Computed values

[r2SCAN+rVV10] monoclinic Pd₄S₅ [No. 12]: formation energy from the elements = -0.36 eV/atom